Compound & Symmetry & Method & Shear modulus [GPa] & Young's modulus [GPa] \\
\hline
trigonal AlIn$_{5}$Cu$_{6}$O$_{12}$ & No. 162 & r2SCAN+U & 44 & 119 \\